First-principles data

We ran r2SCAN on the lutetium aluminum oxide LuAlO$_3$ (Pnma, No. 62) and found that its electron effective mass along a is 0.75 m0, its c-axis electron effective mass is 0.76 m0 and its m$_e$* along b is 0.82 m0. When the niobium gallium antimonide Nb$_5$GaSb$_2$ (I4/mcm, No. 140) is calculated with r2SCAN, the ε′(633 nm) is -0.02 and the imaginary permittivity ε″ at 633 nm is 24.